First-principles data

## Sr2Ir2CuSi3 in Amm2
r2SCAN results
lightness (L*): 75
a* (CIELAB colour): -2
CIE b*: 8
C* value in CIELAB color space: 8

## Ce8Gd2O19 in P-4m2
r2SCAN results
ΔH_f: -3.69 eV atom⁻¹